## sinoite (Si₂N₂O), Ni dopant on a Si site, charge -1, spin 3/2, about C1 symmetry, nucleus: Si with 1 O at 1.63 Å and 3 N at 1.69 to 1.73 Å, 3.05 Å from the atom with the most spin
PBEsol on HSE06 geometries results
net spin within the atom's Voronoi cell: 0.014 electrons

## cubic Y2O3 (space group Ia-3), Ca on Y's site next to F on O's site, charge +1, spin 1/2, on the Y site with 6 O at a mean 2.28 Å, about C1 symmetry, nucleus: Y with 6 O at 2.22 to 2.31 Å, 2.31 Å from the atom with the most spin
DFT-HSE06 results
net spin within the atom's Voronoi cell: -0.011 electrons
s contribution to the site's PAW-sphere spin magnetisation: -0.002 electrons
atomic p spin population ρp (PAW sphere): -0.006 electrons
d contribution to the site's PAW-sphere spin magnetisation: -0.013 electrons

## monoclinic ZrO₂ (space group P2₁/c, monoclinic), Os dopant on a Zr site, charge 0, spin 1, about C1 symmetry, nucleus: Zr with 7 O at 2.04 to 2.31 Å, 3.41 Å from the atom with the most spin
r2SCAN on HSE06 geometries results
net spin within the atom's Voronoi cell: 0.004 electrons

## 4H-SiC, Mg dopant on a Si site next to a B dopant on a Si site, 4H polytype, charge -1, spin 1, on the quasi-cubic site of Si and the quasi-cubic site of Si, about C1 symmetry, nucleus: C with 3 Si at 1.85 to 1.86 Å and 1 Mg at 2.16 Å, 3.53 Å from the atom with the most spin
r2SCAN on HSE06 geometries results
remark: the ground state is unsure
net spin within the atom's Voronoi cell: 0.466 electrons

## baddeleyite-type HfO₂, La dopant on a Hf site next to a C dopant on an O site, charge 0, spin 1/2, on the O site with 4 Hf at a mean 2.20 Å, about C1 symmetry, nucleus: Hf with 6 O at 2.00 to 2.35 Å and 1 C at 2.13 Å, 2.13 Å from the atom with the most spin
DD-PBE0 on HSE06 geometries results
net spin within the atom's Voronoi cell: 0.005 electrons

## zinc-blende GaP (space group F-43m), Si on Ga's site next to interstitial H, charge +1, spin 1/2, about C3v symmetry, nucleus: P with 1 H at 1.62 Å and 3 Ga at 2.34 Å, with the most spin
r2SCAN on HSE06 geometries results
remark: this charge is never the stable one
net spin within the atom's Voronoi cell: 0.362 electrons

## rutile SnO2 (space group P42/mnm), In on Sn's site next to In on Sn's site, charge +1, spin 3/2, about C1 symmetry, nucleus: Sn with 6 O at 2.01 to 2.16 Å, 5.17 Å from the atom with the most spin
DD-PBE0 on HSE06 geometries results
remark: a lower, rearranged state exists; a state with opposed spins is lower; the ground state is unsure
net spin within the atom's Voronoi cell: -0.006 electrons

## diamond cubic Si, Sb on a lattice site next to S on a lattice site, charge 0, spin 1/2, about C3v symmetry, nucleus: Si with 4 Si at 2.35 to 2.36 Å, 3.86 Å from the atom with the most spin, mean of 3 alike
DFT-HSE06 results
remark: the cell is far too small for this state
net spin within the atom's Voronoi cell: 0.010 electrons
s contribution to the site's PAW-sphere spin magnetisation: 0.002 electrons
atomic p spin population ρp (PAW sphere): 0.001 electrons

## hexagonal La₂O₃ (space group P-3m1, trigonal), Zr dopant on a La site next to an Y dopant on a La site, charge 0, spin 1/2, about Cs symmetry, nucleus: La with 7 O at 2.37 to 2.97 Å, 3.62 Å from the atom with the most spin, mean of 2 alike
r2SCAN on HSE06 geometries results
remark: this charge is never the stable one
net spin within the atom's Voronoi cell: 0.062 electrons

## zinc-blende GaAs (space group F-43m, cubic), Sn dopant on an As site, charge 0, spin 1/2, about C1 symmetry, nucleus: Ga with 3 As at 2.43 to 2.45 Å and 1 Sn at 2.65 Å, 2.65 Å from the atom with the most spin
DFT-HSE06 results
remark: probably depends on the cell's size; sensitive to the k-mesh
net spin within the atom's Voronoi cell: 0.143 electrons
s contribution to the site's PAW-sphere spin magnetisation: 0.006 electrons
atomic p spin population ρp (PAW sphere): 0.106 electrons
d contribution to the site's PAW-sphere spin magnetisation: 0.013 electrons

## zinc-blende Si₀.₅Ge₀.₅ (space group F-43m, cubic), F in an interstitial position next to a B dopant on a Ge site, an ordered alloy, charge -1, spin 1/2, about Cs symmetry, nucleus: Si with 4 Ge at 2.36 to 2.41 Å, 2.36 Å from the atom with the most spin, mean of 2 alike
r2SCAN on HSE06 geometries results
remark: this charge is never the stable one; probably depends on the cell's size
net spin within the atom's Voronoi cell: 0.046 electrons

## wurtzite GaN, Si dopant on a Ga site next to a Fe dopant on a Ga site, charge +1, spin 5/2, about C1 symmetry, nucleus: Fe with 4 N at 1.95 to 2.03 Å, part of the defect and with the most spin
PBEsol on HSE06 geometries results
net spin within the atom's Voronoi cell: 3.835 electrons